Calculated properties

TiSiO$_{4}$ (Cmmm) | r²SCAN | Debye mean of the sound speeds: 6.66 km/s | highest sound speed in any direction: 12.37 km/s | lowest sound speed in any direction: 4.14 km/s | acoustic impedance of a polycrystal: 45.4 MRayl | least lattice thermal conductivity at 300 K by Cahill's model: 1.74 W/(m K)
GaGeO3 (P-31m) | r²SCAN | Debye mean of the sound speeds: 3.86 km/s | highest sound speed in any direction: 7.59 km/s | lowest sound speed in any direction: 2.68 km/s | acoustic impedance of a polycrystal: 33.5 MRayl | least lattice thermal conductivity at 300 K by Cahill's model: 1.17 W/(m K)